First-principles data

r2SCAN gives orthorhombic Al2 Cu2 Fe1 In2 (#22) (remark: doubtful) a mixing enthalpy with respect to I4/mmm FeCu2Al4 and I4/mmm FeCu2In4 of 57.33 meV per atom.